Q: What does RPBE//rev-vdW-DF2 give for the reaction SiCl3* → SiCl2* + Cl* on Co/Si-terminated CoSi(100) (remark: not checked against measurements)?
A: The ΔE_r (each adsorbed species calculated separately) is 0.22 eV.

Q: What does ωB97M(2)//PBE0-D3(BJ) give for the gas-phase reaction HfCp(OtBu)3 → HfCp(OH)(OtBu)2 + Me2C=CH2 (remark: not checked against measurements)?
A: The enthalpy change of the reaction at 298 K is 79.0 kJ/mol.

Task: estimate the DD-RSH-CAM result for calcium on the gallium site (Ca_Ga) in β-gallium oxide [C2/m, no. 12] (4i site, CN = 6 (O), mean d = 2.00 Å) (remark: a lower state may be missing; this method missed its lab check on levels).
Answer: E_ZPL (electron capture, initial charge 0) 3.82 eV, relaxation energy E_rel (electron capture, initial charge 0) 1.33 eV, mean energy of the phonons coupled to electron capture by a center of charge 0 56 meV, lower bound to the Huang-Rhys S factor for electron capture at a centre in charge state 0 23.7, classical barrier for electron capture by multiphonon emission at a center of charge 0 1.16 eV and emission maximum assuming radiative electron capture by a center of charge 0 2.48 eV

Q: What does r²SCAN+rVV10 give for a surface N atom (bonded to 2 H and Si, and to Al of the adsorbate; donating an H bond to N; level with the adsorbate-free surface's top heavy atom; one of 2 alike) beside the adsorbed product of the step N-H* + AlMe2Cl → N-AlMeCl* + CH4 on β-Si3N4 (0001) with surface densities of 6.0 nm⁻² for NH2 and 6.0 nm⁻² for NH (adsorbate coverage of 0.67 per nm²) (remark: the product may have lower forms)?
A: The length of the N–H bond is 1.02 Å, the length of the N–Si bond is 1.78 Å, the surface–adsorbate N–Al bond length is 2.24 Å and the d(H···N) of the donated H-bond is 2.20 Å.